Calculated properties

Within HSE06 hybrid DFT, SbNO (space group I212121) (-1.5% uniaxial strain along [001]) is found to have a unit cell dimension a of 5.388 Å, a b of 5.856 Å, a c lattice constant of 7.782 Å, a crystal density of 4.105 g cm⁻³, an average nearest-neighbour interatomic distance of 1.919 Å and a shortest N–neighbor distance in the first coordination shell of 1.917 Å.

Ga2 O8 Sb1 Ta1 (space group Cmmm) was studied in DFT (PBEsol), where its directional harmonic mean hole mass ⟨1/mh*⟩⁻¹ equals 1.580 mₑ, its Hill shear modulus equals 99.94 GPa, its VRH Young's modulus equals 257.9 GPa, its Hill-averaged Poisson ratio equals 0.290 and its polycrystalline P-wave velocity equals 6.840 km/s.

Co3 Ni1 (space group P4/mmm) was studied in PBEsol+DMFT, where its maximum dynamically screened moment of a d shell in the paramagnetic state equals 1.287 μ_B, its max. instantaneous d moment equals 1.734 μ_B and its mass enhancement m*/m equals 3.523.

Within HISS, Al2 La4 O1 (space group I4/mmm) (+3.6% shear strain between [110] and [001]) is found to have a calculated band gap Eg of 0.00 eV.

Co2AgSn4 (space group R-3m) was studied in HSE06 hybrid DFT, where its electronic density of states near the Fermi level (within about 0.2 eV) equals 0.379 states/eV per atom, its Hill shear modulus equals 42.95 GPa, its VRH Young's modulus equals 112.0 GPa, its elastic constant C11 equals 151.8 GPa, its elastic constant C12 equals 72.50 GPa and its elastic constant C13 equals 60.63 GPa.

Within HSE06 hybrid DFT, Ba1 Ca5 O6 (space group C2/m) is found to have a calculated band gap Eg of 4.82 eV.

Within WC, AgAuSnO2 (space group C2/c) (remark: doubtful: it includes the strain energy of another functional's geometry) is found to have a formation energy from the elements of -0.58 eV per atom.

Within MS-PBEl, LiMn3C (space group Pm-3m) (remark: doubtful) is found to have a formation energy from the elements of 0.12 eV per atom.